Relaxed structures from a DFT study of Si(OEt)4 adsorbed on bare Co(0001)

They can include metastable forms and reference structures, such as a clean host or a free molecule. Learned potentials proposed many of the starting structures, and made any amorphous part.

A slab (C8Co112H20O4Si, net moment 200 μB), relaxed in r2SCAN+rVV10 with the first 56 atoms held:
145
Lattice="13.0347 0 0 -6.5174 11.2884 0 0 0 30" pbc="T T F"
Co 3.724 0.537 5
Co 10.242 0.537 5
Co -0.466 1.344 5
Co 6.052 1.344 5
Co 1.862 2.15 5
Co 8.38 2.15 5
Co 4.19 2.957 5
Co 10.707 2.957 5
Co 0 3.763 5
Co 6.517 3.763 5
Co 2.328 4.569 5
Co 8.845 4.569 5
Co -1.862 5.375 5
Co 4.655 5.375 5
Co 0.466 6.182 5
Co 6.983 6.182 5
Co -3.724 6.988 5
Co 2.793 6.988 5
Co -1.397 7.794 5
Co 5.121 7.794 5
Co 0.931 8.601 5
Co 7.448 8.601 5
Co -3.259 9.407 5
Co 3.259 9.407 5
Co -0.931 10.213 5
Co 5.586 10.213 5
Co -5.121 11.02 5
Co 1.397 11.02 5
Co 5.121 0.269 7.001
Co 11.638 0.269 7.001
Co 0.931 1.075 7.001
Co 7.448 1.075 7.001
Co 3.259 1.881 7.001
Co 9.776 1.881 7.001
Co -0.931 2.688 7.001
Co 5.586 2.688 7.001
Co 1.397 3.494 7.001
Co 7.914 3.494 7.001
Co 3.724 4.3 7.001
Co 10.242 4.3 7.001
Co -0.466 5.107 7.001
Co 6.052 5.107 7.001
Co 1.862 5.913 7.001
Co 8.38 5.913 7.001
Co -2.328 6.719 7.001
Co 4.19 6.719 7.001
Co 0 7.526 7.001
Co 6.517 7.526 7.001
Co -4.19 8.332 7.001
Co 2.328 8.332 7.001
Co -1.862 9.138 7.001
Co 4.655 9.138 7.001
Co 0.466 9.945 7.001
Co 6.983 9.945 7.001
Co -3.724 10.751 7.001
Co 2.793 10.751 7.001
Co 3.73 0.546 9.05
Co 6.058 1.353 9.049
Co -1.857 5.38 9.047
Co -3.721 6.993 9.048
Co 10.25 0.548 9.052
Co -0.457 1.351 9.06
Co 1.87 2.154 9.063
Co 8.391 2.16 9.053
Co 4.197 2.963 9.063
Co 10.717 2.964 9.061
Co 0.011 3.765 9.052
Co 6.525 3.77 9.063
Co 2.336 4.571 9.054
Co 8.851 4.575 9.061
Co 4.663 5.379 9.062
Co 0.468 6.203 9.07
Co 6.987 6.188 9.062
Co 2.804 6.993 9.052
Co -1.379 7.813 9.115
Co 5.129 7.8 9.062
Co 0.926 8.61 9.116
Co 7.451 8.61 9.053
Co -3.235 9.41 9.074
Co 3.269 9.412 9.052
Co -0.919 10.204 9.115
Co 5.592 10.221 9.061
Co -5.117 11.025 9.052
Co 1.394 11.014 9.072
Co 5.114 0.302 10.963
Co 11.651 0.276 10.985
Co 0.93 1.081 10.99
Co 7.455 1.107 10.957
Co 3.258 1.891 10.989
Co 9.784 1.889 10.983
Co -0.927 2.684 10.989
Co 5.59 2.701 10.986
Co 1.401 3.492 10.985
Co 7.919 3.502 10.991
Co 3.733 4.298 10.99
Co 10.24 4.295 10.984
Co -0.47 5.082 10.954
Co 6.056 5.108 10.993
Co 1.886 5.896 10.963
Co 8.374 5.908 10.984
Co -2.348 6.699 10.959
Co 4.206 6.715 10.986
Co 6.516 7.526 10.99
Co -4.213 8.324 10.96
Co 2.371 8.327 10.971
Co 4.673 9.142 10.985
Co 6.984 9.949 10.986
Co -3.742 10.773 10.961
Co 2.826 10.765 10.961
Co 0.022 7.491 11.084
Co -1.9 9.15 11.098
Co 0.504 9.976 11.088
H -0.792 5.566 13.3
O 0.069 7.436 13.339
O -1.97 9.175 13.332
O 0.613 9.978 13.334
H 7.167 0.747 13.371
H -3.614 10.384 13.453
H 2.999 11.173 13.503
H 1.687 5.338 13.609
H -4.339 7.992 13.651
Si -0.466 8.88 13.886
C -0.242 6.187 14.019
C 0.919 11.211 14.043
C -3.09 9.68 14.108
C 2.379 11.249 14.403
C 1.028 5.515 14.465
C -3.984 8.545 14.526
H 9.131 0.914 14.884
H 0.792 4.544 14.907
H -0.913 6.398 14.857
H 0.277 11.278 14.927
H -2.697 10.229 14.967
H -4.857 8.936 15.052
H 2.65 10.435 15.076
H 1.568 6.115 15.2
H -3.456 7.854 15.187
O -0.572 8.91 15.504
H 1.415 8.372 15.83
C 0.544 8.735 16.388
H 0.801 9.715 16.801
H -0.046 6.783 17.09
C 0.173 7.773 17.491
H -0.706 8.132 18.027
H 0.998 7.68 18.2

A slab (C8Co112H20O4Si, net moment 200 μB), relaxed in r2SCAN+rVV10 with the first 56 atoms held:
145
Lattice="13.0347 0 0 -6.5174 11.2884 0 0 0 30" pbc="T T F"
Co 3.724 0.537 5
Co 10.242 0.537 5
Co -0.466 1.344 5
Co 6.052 1.344 5
Co 1.862 2.15 5
Co 8.38 2.15 5
Co 4.19 2.957 5
Co 10.707 2.957 5
Co 0 3.763 5
Co 6.517 3.763 5
Co 2.328 4.569 5
Co 8.845 4.569 5
Co -1.862 5.375 5
Co 4.655 5.375 5
Co 0.466 6.182 5
Co 6.983 6.182 5
Co -3.724 6.988 5
Co 2.793 6.988 5
Co -1.397 7.794 5
Co 5.121 7.794 5
Co 0.931 8.601 5
Co 7.448 8.601 5
Co -3.259 9.407 5
Co 3.259 9.407 5
Co -0.931 10.213 5
Co 5.586 10.213 5
Co -5.121 11.02 5
Co 1.397 11.02 5
Co 5.121 0.269 7.001
Co 11.638 0.269 7.001
Co 0.931 1.075 7.001
Co 7.448 1.075 7.001
Co 3.259 1.881 7.001
Co 9.776 1.881 7.001
Co -0.931 2.688 7.001
Co 5.586 2.688 7.001
Co 1.397 3.494 7.001
Co 7.914 3.494 7.001
Co 3.724 4.3 7.001
Co 10.242 4.3 7.001
Co -0.466 5.107 7.001
Co 6.052 5.107 7.001
Co 1.862 5.913 7.001
Co 8.38 5.913 7.001
Co -2.328 6.719 7.001
Co 4.19 6.719 7.001
Co 0 7.526 7.001
Co 6.517 7.526 7.001
Co -4.19 8.332 7.001
Co 2.328 8.332 7.001
Co -1.862 9.138 7.001
Co 4.655 9.138 7.001
Co 0.466 9.945 7.001
Co 6.983 9.945 7.001
Co -3.724 10.751 7.001
Co 2.793 10.751 7.001
Co 10.714 2.962 9.048
Co -5.117 11.034 9.049
Co 3.737 0.548 9.052
Co 10.248 0.543 9.063
Co -0.46 1.349 9.063
Co 6.061 1.35 9.063
Co 1.871 2.158 9.062
Co 8.39 2.154 9.053
Co 4.196 2.965 9.062
Co 0.008 3.764 9.05
Co 6.52 3.764 9.052
Co 2.335 4.575 9.062
Co 8.844 4.591 9.076
Co -1.86 5.398 9.072
Co 4.658 5.386 9.053
Co 0.48 6.188 9.052
Co 7.006 6.184 9.079
Co 2.801 6.997 9.064
Co -1.397 7.791 9.075
Co 5.128 7.801 9.05
Co 0.94 8.611 9.055
Co 7.472 8.606 9.073
Co -3.262 9.403 9.077
Co 3.264 9.415 9.063
Co -0.922 10.222 9.052
Co 5.588 10.22 9.051
Co 1.405 11.027 9.063
Co -3.719 6.995 9.163
Co 5.127 0.278 10.989
Co 11.636 0.277 10.99
Co 0.932 1.087 10.986
Co 7.452 1.07 10.989
Co 3.263 1.895 10.991
Co 9.781 1.879 10.985
Co -0.925 2.685 10.985
Co 5.585 2.686 10.986
Co 1.406 3.493 10.989
Co 7.909 3.466 10.962
Co 3.721 4.302 10.991
Co 10.251 4.28 10.953
Co -0.435 5.089 10.954
Co 6.026 5.097 10.96
Co 1.874 5.915 10.987
Co 4.191 6.724 10.989
Co 0.035 7.535 10.965
Co 6.502 7.537 10.958
Co 2.341 8.338 10.991
Co 4.655 9.144 10.985
Co -1.839 9.163 10.962
Co 0.476 9.951 10.987
Co 6.964 9.973 10.954
Co -3.719 10.794 10.955
Co 2.798 10.754 10.993
Co 8.357 5.882 11.107
Co -2.277 6.718 11.089
Co -4.194 8.383 11.099
H -1.119 4.944 13.294
O 8.306 5.856 13.336
O -4.108 8.464 13.29
H 6.379 5.17 13.414
O -2.192 6.699 13.387
H -4.374 10.481 13.382
H 7.959 3.241 13.688
H 0.44 6.871 13.686
H 6.446 9.38 13.733
Si -3.714 7 13.9
C -1.336 5.722 14.039
C 7.238 5.224 14.092
C -4.483 9.632 14.066
C 7.671 3.857 14.546
C -0.073 6.384 14.52
C 7.137 9.522 14.57
H -1.892 5.25 14.855
H 0.602 5.63 14.931
H 6.975 5.871 14.932
H -3.759 9.758 14.875
H 6.843 3.356 15.054
H 6.856 10.445 15.083
H 8.518 3.922 15.233
H -0.274 7.132 15.289
H 7.025 8.687 15.266
O -3.831 6.953 15.515
H -2.224 8.204 15.949
C -3.05 7.694 16.458
H -3.696 8.461 16.896
H -1.848 6.025 17.108
C -2.526 6.768 17.529
H -3.352 6.247 18.015
H -1.983 7.338 18.285

A slab (C8Co112H20O4Si, net moment 199.9 μB), relaxed in r2SCAN+rVV10 with the first 56 atoms held:
145
Lattice="13.0347 0 0 -6.5174 11.2884 0 0 0 30" pbc="T T F"
Co 3.724 0.537 5
Co 10.242 0.537 5
Co -0.466 1.344 5
Co 6.052 1.344 5
Co 1.862 2.15 5
Co 8.38 2.15 5
Co 4.19 2.957 5
Co 10.707 2.957 5
Co 0 3.763 5
Co 6.517 3.763 5
Co 2.328 4.569 5
Co 8.845 4.569 5
Co -1.862 5.375 5
Co 4.655 5.375 5
Co 0.466 6.182 5
Co 6.983 6.182 5
Co -3.724 6.988 5
Co 2.793 6.988 5
Co -1.397 7.794 5
Co 5.121 7.794 5
Co 0.931 8.601 5
Co 7.448 8.601 5
Co -3.259 9.407 5
Co 3.259 9.407 5
Co -0.931 10.213 5
Co 5.586 10.213 5
Co -5.121 11.02 5
Co 1.397 11.02 5
Co 5.121 0.269 7.001
Co 11.638 0.269 7.001
Co 0.931 1.075 7.001
Co 7.448 1.075 7.001
Co 3.259 1.881 7.001
Co 9.776 1.881 7.001
Co -0.931 2.688 7.001
Co 5.586 2.688 7.001
Co 1.397 3.494 7.001
Co 7.914 3.494 7.001
Co 3.724 4.3 7.001
Co 10.242 4.3 7.001
Co -0.466 5.107 7.001
Co 6.052 5.107 7.001
Co 1.862 5.913 7.001
Co 8.38 5.913 7.001
Co -2.328 6.719 7.001
Co 4.19 6.719 7.001
Co 0 7.526 7.001
Co 6.517 7.526 7.001
Co -4.19 8.332 7.001
Co 2.328 8.332 7.001
Co -1.862 9.138 7.001
Co 4.655 9.138 7.001
Co 0.466 9.945 7.001
Co 6.983 9.945 7.001
Co -3.724 10.751 7.001
Co 2.793 10.751 7.001
Co 8.852 4.575 9.05
Co 3.265 9.415 9.049
Co 3.733 0.546 9.052
Co 10.244 0.544 9.051
Co -0.46 1.358 9.052
Co 6.062 1.352 9.062
Co 1.874 2.159 9.054
Co 8.387 2.156 9.064
Co 4.199 2.963 9.063
Co 10.712 2.962 9.064
Co 0.008 3.771 9.062
Co 6.528 3.766 9.053
Co 2.333 4.577 9.061
Co -1.855 5.376 9.052
Co 4.657 5.377 9.052
Co 0.472 6.187 9.061
Co 6.982 6.204 9.077
Co -3.721 7.011 9.073
Co 2.795 6.998 9.052
Co -1.382 7.801 9.051
Co 5.143 7.796 9.076
Co 0.939 8.61 9.062
Co -3.26 9.403 9.078
Co -0.922 10.225 9.052
Co 5.611 10.218 9.074
Co -5.123 11.016 9.077
Co 1.403 11.029 9.062
Co 7.455 8.605 9.164
Co 5.134 0.277 10.984
Co 11.62 0.295 10.956
Co 0.937 1.112 10.963
Co 7.455 1.08 10.993
Co 3.266 1.891 10.987
Co 9.774 1.89 10.991
Co -0.931 2.699 10.986
Co 5.59 2.684 10.991
Co 1.401 3.507 10.989
Co 7.918 3.494 10.988
Co 3.723 4.298 10.986
Co 10.246 4.3 10.989
Co -0.457 5.106 10.99
Co 6.045 5.077 10.959
Co 1.858 5.914 10.989
Co 8.392 5.896 10.955
Co -2.297 6.703 10.956
Co 4.162 6.71 10.96
Co 0.013 7.527 10.984
Co 2.327 8.337 10.985
Co 4.637 9.145 10.954
Co -1.822 9.15 10.961
Co 0.481 9.953 10.987
Co -3.701 10.777 10.963
Co 2.793 10.757 10.985
Co 6.491 7.492 11.106
Co -4.137 8.334 11.096
Co 6.979 9.99 11.096
O 6.463 7.424 13.333
O -4.046 8.392 13.34
O 6.986 10.051 13.345
H 5.168 11.016 13.324
H 5.904 5.46 13.448
H -2.727 6.813 13.377
H -1.438 8.958 13.509
H 0.488 1.411 13.618
H 3.867 6.907 13.661
Si 7.461 8.585 13.89
C -3.035 7.624 14.05
C 5.988 10.855 14.035
C 5.891 6.335 14.107
C -1.873 8.51 14.409
C 0.077 0.871 14.477
C 4.49 6.682 14.533
H -0.696 1.5 14.924
H -3.493 7.17 14.933
H -1.092 7.914 14.889
H 5.591 10.278 14.876
H 6.542 6.138 14.961
H 4.042 5.835 15.056
H -2.171 9.314 15.082
H 0.876 0.721 15.206
H 4.487 7.548 15.199
O 7.395 8.49 15.508
H -4.403 10.132 15.848
C -4.867 9.306 16.399
H -4.061 8.688 16.806
H 6.503 10.476 17.111
C 7.285 9.827 17.506
H 6.813 8.999 18.035
H -5.156 10.402 18.219

A slab (C8Co112H20O4Si, net moment 200 μB), relaxed in r2SCAN+rVV10 with the first 56 atoms held:
145
Lattice="13.0347 0 0 -6.5174 11.2884 0 0 0 30" pbc="T T F"
Co 3.724 0.537 5
Co 10.242 0.537 5
Co -0.466 1.344 5
Co 6.052 1.344 5
Co 1.862 2.15 5
Co 8.38 2.15 5
Co 4.19 2.957 5
Co 10.707 2.957 5
Co 0 3.763 5
Co 6.517 3.763 5
Co 2.328 4.569 5
Co 8.845 4.569 5
Co -1.862 5.375 5
Co 4.655 5.375 5
Co 0.466 6.182 5
Co 6.983 6.182 5
Co -3.724 6.988 5
Co 2.793 6.988 5
Co -1.397 7.794 5
Co 5.121 7.794 5
Co 0.931 8.601 5
Co 7.448 8.601 5
Co -3.259 9.407 5
Co 3.259 9.407 5
Co -0.931 10.213 5
Co 5.586 10.213 5
Co -5.121 11.02 5
Co 1.397 11.02 5
Co 5.121 0.269 7.001
Co 11.638 0.269 7.001
Co 0.931 1.075 7.001
Co 7.448 1.075 7.001
Co 3.259 1.881 7.001
Co 9.776 1.881 7.001
Co -0.931 2.688 7.001
Co 5.586 2.688 7.001
Co 1.397 3.494 7.001
Co 7.914 3.494 7.001
Co 3.724 4.3 7.001
Co 10.242 4.3 7.001
Co -0.466 5.107 7.001
Co 6.052 5.107 7.001
Co 1.862 5.913 7.001
Co 8.38 5.913 7.001
Co -2.328 6.719 7.001
Co 4.19 6.719 7.001
Co 0 7.526 7.001
Co 6.517 7.526 7.001
Co -4.19 8.332 7.001
Co 2.328 8.332 7.001
Co -1.862 9.138 7.001
Co 4.655 9.138 7.001
Co 0.466 9.945 7.001
Co 6.983 9.945 7.001
Co -3.724 10.751 7.001
Co 2.793 10.751 7.001
Co 6.526 3.769 9.049
Co -3.248 9.411 9.05
Co -5.118 11.021 9.047
Co 10.246 0.545 9.064
Co 3.727 0.563 9.078
Co -0.463 1.354 9.053
Co 6.059 1.351 9.051
Co 1.885 2.151 9.089
Co 8.389 2.156 9.059
Co 4.177 2.966 9.133
Co 10.713 2.965 9.066
Co 0.009 3.769 9.053
Co 2.351 4.576 9.084
Co 8.855 4.577 9.06
Co -1.855 5.382 9.065
Co 4.65 5.367 9.082
Co 0.469 6.188 9.055
Co 6.991 6.191 9.053
Co -3.715 6.994 9.061
Co 2.797 7.002 9.051
Co -1.389 7.799 9.064
Co 5.131 7.803 9.051
Co 0.935 8.608 9.063
Co 7.458 8.606 9.061
Co 3.266 9.416 9.062
Co -0.925 10.219 9.055
Co 5.591 10.222 9.061
Co 1.404 11.023 9.06
Co 5.132 0.264 10.969
Co 11.633 0.27 10.989
Co 0.908 1.063 10.957
Co 7.464 1.069 10.975
Co 9.78 1.885 10.993
Co -0.933 2.69 10.988
Co 5.625 2.684 10.972
Co 1.382 3.505 10.968
Co 7.934 3.499 10.977
Co 10.248 4.305 10.994
Co -0.465 5.112 10.988
Co 6.079 5.119 10.963
Co 1.851 5.934 10.966
Co 8.392 5.919 10.985
Co -2.323 6.723 10.992
Co 4.194 6.752 10.958
Co -0.001 7.534 10.991
Co 6.524 7.532 10.983
Co -4.185 8.329 10.986
Co 2.327 8.344 10.984
Co -1.858 9.14 10.985
Co 4.659 9.149 10.987
Co 0.469 9.947 10.991
Co 6.982 9.942 10.98
Co -3.727 10.73 10.953
Co 2.797 10.754 10.993
Co 3.252 1.865 11.132
Co 3.741 4.327 11.125
H 3.72 6.442 13.226
H 1.721 0.34 13.277
O 3.8 4.401 13.347
O 3.015 1.922 13.374
H 6.333 3.02 13.438
H 6.128 5.758 13.575
H -2.495 10.709 13.619
H 6.053 1.318 13.835
C 2.396 0.77 14.027
C 4.012 5.699 13.98
C 6.206 2.312 14.274
Si 3.637 3.096 14.34
C 5.441 5.894 14.418
C -3.095 11.046 14.47
H 8.301 2.048 14.57
H 3.307 5.787 14.811
H 5.569 6.918 14.779
H 1.792 1.141 14.858
H -3.605 10.172 14.882
O 5.04 2.671 15.033
H 4.09 0.165 15.231
C 7.425 2.332 15.158
H 5.72 5.203 15.214
O 2.605 3.431 15.532
H 7.593 3.33 15.566
H 7.314 1.627 15.983
C 2.897 3.538 16.93
H 3.935 3.856 17.068
H 3.32 1.452 17.251
H 2.243 4.319 17.321
H 1.617 1.898 17.48
C 2.648 2.223 17.631
H 2.822 2.328 18.703

The free adsorbate (C8H20O4Si), relaxed in r2SCAN+rVV10:
33
C8H20O4Si
Si 0.223 -0.074 -0.44
C 4.026 -0.92 -1.041
C 2.586 -1.257 -0.739
O 1.813 -0.059 -0.774
H 4.417 -0.22 -0.301
H 4.109 -0.459 -2.025
H 4.64 -1.822 -1.024
H 2.5 -1.727 0.25
H 2.193 -1.966 -1.478
C -0.073 1.202 2.762
C 0.64 -0.018 2.218
O -0.05 -0.566 1.095
H 0.438 1.574 3.653
H -0.09 2 2.019
H -1.1 0.953 3.032
H 1.669 0.235 1.936
H 0.686 -0.805 2.974
C -1.684 3.353 -0.833
C -1.601 1.855 -0.658
O -0.232 1.458 -0.718
H -1.134 3.862 -0.041
H -1.253 3.646 -1.791
H -2.724 3.682 -0.802
H -2.033 1.558 0.307
H -2.162 1.34 -1.445
C -2.705 -1.983 -0.538
C -1.286 -2.287 -0.965
O -0.612 -1.1 -1.378
H -3.25 -1.494 -1.346
H -3.229 -2.904 -0.275
H -2.706 -1.327 0.334
H -0.737 -2.765 -0.148
H -1.277 -2.965 -1.822

A slab (C8Co112H20O4Si, net moment 186.4 μB), relaxed in rev-vdW-DF2 with the first 56 atoms held:
145
Lattice="13.0856 0 0 -6.5428 11.3324 0 0 0 30.117" pbc="T T F"
Co 3.738 0.539 5.019
Co 10.282 0.539 5.019
Co -0.468 1.349 5.019
Co 6.076 1.349 5.019
Co 1.869 2.158 5.019
Co 8.413 2.158 5.019
Co 4.206 2.969 5.019
Co 10.749 2.969 5.019
Co 0 3.778 5.019
Co 6.542 3.778 5.019
Co 2.337 4.587 5.019
Co 8.879 4.587 5.019
Co -1.869 5.396 5.019
Co 4.673 5.396 5.019
Co 0.468 6.206 5.019
Co 7.01 6.206 5.019
Co -3.739 7.015 5.019
Co 2.804 7.015 5.019
Co -1.402 7.824 5.019
Co 5.141 7.824 5.019
Co 0.935 8.634 5.019
Co 7.477 8.634 5.019
Co -3.272 9.444 5.019
Co 3.272 9.444 5.019
Co -0.935 10.253 5.019
Co 5.608 10.253 5.019
Co -5.141 11.063 5.019
Co 1.402 11.063 5.019
Co 5.141 0.27 7.028
Co 11.683 0.27 7.028
Co 0.935 1.079 7.028
Co 7.477 1.079 7.028
Co 3.272 1.888 7.028
Co 9.814 1.888 7.028
Co -0.935 2.698 7.028
Co 5.608 2.698 7.028
Co 1.402 3.508 7.028
Co 7.945 3.508 7.028
Co 3.738 4.317 7.028
Co 10.282 4.317 7.028
Co -0.468 5.127 7.028
Co 6.076 5.127 7.028
Co 1.869 5.936 7.028
Co 8.413 5.936 7.028
Co -2.337 6.745 7.028
Co 4.206 6.745 7.028
Co 0 7.555 7.028
Co 6.542 7.555 7.028
Co -4.206 8.364 7.028
Co 2.337 8.364 7.028
Co -1.869 9.174 7.028
Co 4.673 9.174 7.028
Co 0.468 9.984 7.028
Co 7.01 9.984 7.028
Co -3.739 10.793 7.028
Co 2.804 10.793 7.028
Co 3.747 0.542 9.069
Co 10.285 0.54 9.067
Co -0.46 1.353 9.064
Co 6.084 1.352 9.075
Co 1.881 2.161 9.069
Co 8.42 2.159 9.075
Co 4.215 2.969 9.074
Co 10.755 2.967 9.074
Co 0.008 3.778 9.073
Co 6.553 3.777 9.068
Co 2.344 4.588 9.073
Co 8.887 4.587 9.067
Co -1.863 5.392 9.067
Co 4.678 5.396 9.064
Co 0.474 6.206 9.073
Co 7.012 6.222 9.086
Co -3.738 7.031 9.085
Co 2.807 7.019 9.066
Co -1.393 7.826 9.064
Co 5.163 7.823 9.085
Co 0.941 8.638 9.073
Co -3.276 9.436 9.085
Co 3.277 9.446 9.066
Co 5.631 10.25 9.085
Co -0.928 10.258 9.067
Co -5.141 11.052 9.086
Co 1.408 11.065 9.074
Co 7.484 8.633 9.156
Co 5.155 0.277 11.017
Co 11.667 0.291 10.989
Co 0.945 1.111 10.995
Co 7.485 1.082 11.022
Co 3.282 1.899 11.019
Co 9.815 1.894 11.021
Co -0.93 2.705 11.015
Co 5.615 2.695 11.022
Co 1.411 3.517 11.02
Co 7.952 3.506 11.02
Co 3.741 4.316 11.017
Co 10.29 4.313 11.019
Co -0.457 5.123 11.021
Co 6.073 5.098 10.993
Co 1.868 5.937 11.02
Co 8.427 5.912 10.992
Co -2.307 6.726 10.99
Co 4.182 6.736 10.992
Co 0.011 7.555 11.014
Co 2.336 8.368 11.017
Co -1.833 9.184 10.992
Co 4.652 9.179 10.991
Co 0.48 9.99 11.018
Co -3.712 10.82 10.997
Co 2.805 10.797 11.017
Co 6.519 7.523 11.114
Co -4.157 8.365 11.104
Co 7.009 10.023 11.101
H -2.731 6.837 13.405
O 6.476 7.456 13.381
O -4.061 8.421 13.384
O 7.019 10.1 13.396
H 5.193 11.072 13.351
H 5.866 5.498 13.493
H -1.442 8.988 13.584
H 0.487 1.429 13.682
H 3.857 6.995 13.748
Si 7.488 8.62 13.945
C -3.051 7.641 14.095
C 6.008 10.903 14.08
C 5.885 6.375 14.164
C 0.066 0.878 14.539
C -1.889 8.525 14.48
C 4.494 6.752 14.615
H 5.591 10.319 14.918
H -0.718 1.507 14.989
H 6.548 6.153 15.013
H -3.518 7.163 14.973
H -1.109 7.92 14.967
H 4.033 5.905 15.146
H -2.197 9.328 15.167
H 0.864 0.725 15.28
H 4.518 7.62 15.292
O 7.416 8.515 15.574
H -4.461 10.181 15.975
C -4.918 9.323 16.499
H -4.099 8.704 16.901
H 6.462 10.444 17.232
C 7.261 9.794 17.617
H 6.797 8.935 18.122
H -5.245 10.363 18.358

A slab (C8Co112H20O4Si, net moment 188.7 μB), relaxed in vdW-DF2 with the first 56 atoms held:
145
Lattice="13.4975 0 0 -6.7487 11.6892 0 0 0 31.065" pbc="T T F"
Co 3.856 0.556 5.177
Co 10.606 0.556 5.177
Co -0.483 1.392 5.177
Co 6.267 1.392 5.177
Co 1.928 2.226 5.177
Co 8.678 2.226 5.177
Co 4.339 3.062 5.177
Co 11.087 3.062 5.177
Co 0 3.897 5.177
Co 6.748 3.897 5.177
Co 2.411 4.731 5.177
Co 9.159 4.731 5.177
Co -1.928 5.566 5.177
Co 4.82 5.566 5.177
Co 0.482 6.402 5.177
Co 7.231 6.402 5.177
Co -3.856 7.236 5.177
Co 2.892 7.236 5.177
Co -1.447 8.071 5.177
Co 5.303 8.071 5.177
Co 0.964 8.906 5.177
Co 7.712 8.906 5.177
Co -3.375 9.741 5.177
Co 3.375 9.741 5.177
Co -0.964 10.576 5.177
Co 5.784 10.576 5.177
Co -5.303 11.411 5.177
Co 1.447 11.411 5.177
Co 5.303 0.279 7.249
Co 12.051 0.279 7.249
Co 0.964 1.113 7.249
Co 7.712 1.113 7.249
Co 3.375 1.948 7.249
Co 10.123 1.948 7.249
Co -0.964 2.783 7.249
Co 5.784 2.783 7.249
Co 1.447 3.618 7.249
Co 8.195 3.618 7.249
Co 3.856 4.453 7.249
Co 10.606 4.453 7.249
Co -0.483 5.288 7.249
Co 6.267 5.288 7.249
Co 1.928 6.123 7.249
Co 8.677 6.123 7.249
Co -2.411 6.957 7.249
Co 4.339 6.957 7.249
Co 0 7.793 7.249
Co 6.748 7.793 7.249
Co -4.339 8.628 7.249
Co 2.411 8.628 7.249
Co -1.928 9.462 7.249
Co 4.82 9.462 7.249
Co 0.483 10.298 7.249
Co 7.231 10.298 7.249
Co -3.856 11.133 7.249
Co 2.892 11.133 7.249
Co 3.867 0.559 9.36
Co 10.612 0.557 9.357
Co -0.472 1.396 9.355
Co 6.277 1.394 9.364
Co 1.941 2.229 9.36
Co 8.687 2.227 9.365
Co 4.35 3.062 9.364
Co 11.096 3.061 9.364
Co 0.011 3.897 9.364
Co 6.761 3.896 9.359
Co 2.42 4.733 9.364
Co 9.169 4.731 9.357
Co -1.919 5.563 9.357
Co 4.828 5.566 9.356
Co 0.491 6.402 9.363
Co 7.237 6.413 9.374
Co -3.851 7.249 9.372
Co 2.899 7.239 9.358
Co -1.434 8.072 9.354
Co 5.324 8.07 9.373
Co 0.974 8.909 9.363
Co 7.723 8.904 9.421
Co -3.373 9.736 9.373
Co 3.383 9.742 9.357
Co -0.954 10.581 9.358
Co 5.805 10.574 9.368
Co -5.296 11.405 9.37
Co 1.455 11.413 9.364
Co 12.043 0.294 11.338
Co 0.974 1.138 11.348
Co 6.269 5.267 11.345
Co 8.693 6.104 11.342
Co -2.383 6.943 11.339
Co 4.324 6.951 11.344
Co -1.896 9.471 11.342
Co 4.807 9.468 11.34
Co -3.832 11.155 11.349
Co 5.318 0.285 11.363
Co 7.723 1.116 11.366
Co 3.386 1.958 11.365
Co 10.128 1.952 11.365
Co -0.957 2.788 11.362
Co 5.794 2.782 11.366
Co 1.456 3.626 11.366
Co 8.204 3.616 11.364
Co 10.616 4.449 11.364
Co 3.863 4.454 11.363
Co -0.47 5.286 11.365
Co 1.931 6.124 11.365
Co 0.012 7.793 11.36
Co 6.735 7.773 11.428
Co -4.301 8.629 11.422
Co 2.413 8.63 11.363
Co 0.496 10.303 11.363
Co 7.235 10.327 11.405
Co 2.896 11.137 11.361
H 5.391 11.224 13.947
H -2.913 7.101 13.995
H 6.166 5.751 14.127
O 6.688 7.745 14.102
O -4.242 8.69 14.088
O 7.275 10.375 14.155
H -1.61 9.242 14.255
H 0.332 1.352 14.393
H 4.079 7.131 14.421
C -3.205 7.858 14.728
Si 7.727 8.882 14.694
C 6.142 11.122 14.735
C 6.136 6.587 14.829
C -2.016 8.725 15.126
C -0.126 0.798 15.215
C 4.708 6.879 15.279
H -1.226 8.095 15.547
H 12.521 1.377 15.586
H -3.635 7.344 15.593
H 5.7 10.542 15.551
H 6.783 6.357 15.678
H 4.286 5.995 15.765
H -2.302 9.472 15.87
H 0.607 0.7 16.019
H 4.687 7.71 15.988
O 7.68 8.747 16.338
H -4.655 10.453 16.751
C -5.084 9.593 17.277
H -4.261 8.998 17.683
H 6.667 10.666 17.991
C 7.474 10.05 18.391
H 7.036 9.187 18.895
H -5.471 10.64 19.126
